Calculated properties

optB88-vdW//rev-vdW-DF2 gives Ru(CO) adsorbed on Ru(0001) precovered with 11.8 O per nm² (1.02 nm² cell) (remark: the same calculation in rev-vdW-DF2 missed its lab check on clean surfaces) a formation energy (against Ru(s), CH4(g), H2O(g) and H2(g)) of 2.67 eV and a change in adsorption energy from the clean surface (positive if weaker) of 0.54 eV.
RPBE//rev-vdW-DF2 gives CH2CH(O)CHC_ads on iridium (111) (remark: the same calculation in rev-vdW-DF2 missed its lab check) a formation energy (against CH4(g), H2O(g) and H2(g)) of 5.78 eV.
RPBE//rev-vdW-DF2 gives Mo(CO)3* on Si-terminated Mo3Si(110) (remark: the same calculation in rev-vdW-DF2 missed its lab check) a formation energy (against Mo(s), CH4(g), H2O(g) and H2(g)) of 4.83 eV.
rev-vdW-DF2 gives AlCp adsorbed on Al/Sc-terminated Al3Sc(111) (remark: this method missed its lab check) a formation energy (against AlCp(g)) of -1.71 eV and a formation energy (against Al(s), CH4(g) and H2(g)) of 5.01 eV.
rev-vdW-DF2 gives atomic H adsorbed on Si-terminated tetragonal MoSi2(112) precovered with 19.4 Mo per nm² (1.24 nm² cell) (remark: this method missed its lab check on clean surfaces; an adsorbed state may be short-lived) a formation energy (against H2(g)) of -0.73 eV and a change in adsorption energy from the clean surface (positive if weaker) of -0.21 eV.
r2SCAN meta-GGA predicts that V_O defect in the interface region of a-Al2O3 on a-InGaZn4O7 (d = 6.7 Å from interface 2 into a-InGaZn4O7, first shell 1 Ga / 1 In / 1 Zn, E_F = E_V (a-InGaZn4O7), μ ref. O2 molecule) (remark: one site in one model; not checked against measurements) has a formation energy (charge +1) of 3.38 eV and a formation energy (charge 0) of 4.02 eV.
rev-vdW-DF2 predicts that CH2NH2 adsorbed on Si-terminated MnP-type RhSi(011) (axes b < a < c) (remark: this method missed its lab check) has a formation energy (against CH4(g), NH3(g) and H2(g)) of 0.42 eV.
optB88-vdW//rev-vdW-DF2 predicts that acac adsorbed on Rh(111) (acac: acetylacetonate) (remark: the same calculation in rev-vdW-DF2 missed its lab check) has a formation energy (against CH4(g), H2O(g) and H2(g)) of 4.01 eV.